DFT results

Formula & Space group & Case & Theory & Total energy minus that of the Pmm2 configuration in which 29% of pairs are unlike [meV per atom] \\
\hline
BeHgZn2Te4 & P-4m2 & Pmm2 order with 57% unlike pairs & DFT-PBEsol & 1.655 \\